Simulation summary

Within ωB97X-D3(BJ), gaseous PtH(SiCl3)(CH3)2 (remark: a species has a lower, rearranged form) is found to have a dipole moment of 2.23 D.

Within rev-vdW-DF2, gaseous Lu(hmds)(C5Me5)2 (from the crystal with space group P-3, 6 formula units per primitive cell, hypothetical packing copied from the La analogue) is found to have a dipole moment of 2.17 D, an average Lu-N bond distance of 2.209 angstrom and an average Lu-C bond distance of 2.630 angstrom.